First-principles data

Q: What does r2SCAN on r2SCAN+rVV10 geometries give for a Br atom (in BBr2; bonded to B) of reacted BBr3 (split into BBr2 (on Cu) and Br (on Cu)) on bare Cu(111) (coverage 1.14 per nm²) (remark: other products may be lower)?
A: The Bader charge of Br (ground state) is -0.55 e, the Bader charge of Br (with the core hole, counting its charge) is -0.01 e and the adsorbate's gain of Bader electrons with the core hole (which overstates the charge transfer) is 0.73.

Task: estimate the r2SCAN on r2SCAN+rVV10 geometries result for a Br atom (bonded to Ti; accepting 2 H bonds from N; one of 4 alike) of intact adsorbed TiBr4 on β-Si3N4(0001) slab terminated by 6.0 NH2 and 6.0 NH per square nanometer of surface (areal coverage of 0.67 per square nanometer).
Answer: Bader charge of Br (ground state) -0.53 e and range of the initial-state Br 3d5/2 shifts over the like atoms (highest less lowest) 0.42 eV

Q: What does r2SCAN on r2SCAN+rVV10 geometries give for a Br atom (bonded to 3 Ru of the surface) of reacted HBr (split into Br (on Ru) and H (on Ru)) on clean Ru(0001) (areal coverage of 0.99 per square nanometer) (remark: other products may be lower)?
A: The Bader charge of Br (ground state) is -0.35 e, the Bader charge of Br (with the core hole, counting its charge) is 0.04 e and the adsorbate's gain of Bader electrons with the core hole (which overstates the charge transfer) is 0.62.

Q: What does r2SCAN on r2SCAN+rVV10 geometries give for a Br atom (in Br2Si; bonded to Si) of reacted SiBr4 (split into Br2Si (on Ir) and 2 × Br (on Ir)) on bare Ir(111) (coverage 0.98 per nm²) (remark: other products may be lower)?
A: The Bader charge of Br (ground state) is -0.65 e, the Bader charge of Br (with the core hole, counting its charge) is -0.02 e and the adsorbate's gain of Bader electrons with the core hole (which overstates the charge transfer) is 0.89.